First-principles data

## tetragonal PtS
DFT (r2SCAN) results
thermal expansion contribution to the band gap temperature coefficient at 300 K: -0.11 meV/K
band gap shift due to zero-point lattice expansion: -22 meV
implicit (lattice dilation) shift of Eg at 300 K from its static-lattice value: -43 meV

## Ag2 Cd1 Ge1 S4 (Pna2₁, No. 33)
DFT (r2SCAN) results
electron-phonon contribution to the band gap temperature coefficient at 300 K (fixed lattice): -0.23 meV/K
constant-volume zero-point band-gap renormalisation: -85 meV
phonon-induced band gap shift at 300 K (fixed lattice, including zero-point motion): -120 meV

## schafarzikite-type MgSb₂O₄
DFT (r2SCAN) results
electron-phonon contribution to the band gap temperature coefficient at 300 K (fixed lattice): -0.51 meV/K
constant-volume zero-point band-gap renormalisation: -329 meV
phonon-induced band gap shift at 300 K (fixed lattice, including zero-point motion): -414 meV

## cubic perovskite RbMgF₃ (Pm3̄m, No. 221)
DFT (r2SCAN) results
electron-phonon contribution to the band gap temperature coefficient at 300 K (fixed lattice): -1.39 meV/K
constant-volume zero-point band-gap renormalisation: -725 meV
phonon-induced band gap shift at 300 K (fixed lattice, including zero-point motion): -948 meV

## low quartz (SiO₂)
DFT (r2SCAN) results
thermal expansion contribution to the band gap temperature coefficient at 300 K: -0.04 meV/K
band gap shift due to zero-point lattice expansion: -30 meV
implicit (lattice dilation) shift of Eg at 300 K from its static-lattice value: -34 meV

## BaNiO2 (Cmcm)
DFT (r2SCAN) results
electron-phonon contribution to the band gap temperature coefficient at 300 K (fixed lattice): -1.14 meV/K
constant-volume zero-point band-gap renormalisation: -362 meV
phonon-induced band gap shift at 300 K (fixed lattice, including zero-point motion): -585 meV

## half-Heusler ScNiSb
DFT (r2SCAN) results
electron-phonon contribution to the band gap temperature coefficient at 300 K (fixed lattice): -0.17 meV/K
constant-volume zero-point band-gap renormalisation: -31 meV
phonon-induced band gap shift at 300 K (fixed lattice, including zero-point motion): -63 meV

## Ba4Te2SeS (P2/m)
DFT (r2SCAN) results
thermal expansion contribution to the band gap temperature coefficient at 300 K: 0.07 meV/K
band gap shift due to zero-point lattice expansion: 6 meV
implicit (lattice dilation) shift of Eg at 300 K from its static-lattice value: 23 meV

## Mg2 O1 S1 (Pmmn, No. 59)
DFT (r2SCAN) results
electron-phonon contribution to the band gap temperature coefficient at 300 K (fixed lattice): -0.49 meV/K
constant-volume zero-point band-gap renormalisation: -323 meV
phonon-induced band gap shift at 300 K (fixed lattice, including zero-point motion): -393 meV

## B4 Mg1 (Pnma, No. 62)
DFT (r2SCAN) results
slope of Eg(T) at T = 300 K: -0.19 meV/K
zero-point renormalisation (ZPR) of Eg: -103 meV
band gap renormalization at 300 K: -135 meV
temperature-induced bandgap shift from 0 K to 300 K: -32 meV
average ion-clamped dielectric constant: 10.50

## Al2 Ge1 Mg1 N4 (I4̄2m, No. 121)
DFT (r2SCAN) results
slope of Eg(T) at T = 300 K: -0.60 meV/K
zero-point renormalisation (ZPR) of Eg: -430 meV
band gap renormalization at 300 K: -517 meV
temperature-induced bandgap shift from 0 K to 300 K: -87 meV
average ion-clamped dielectric constant: 4.50

## takedaite (Ca₃(BO₃)₂)
DFT (r2SCAN) results
thermal expansion contribution to the band gap temperature coefficient at 300 K: -0.33 meV/K
band gap shift due to zero-point lattice expansion: -62 meV
implicit (lattice dilation) shift of Eg at 300 K from its static-lattice value: -127 meV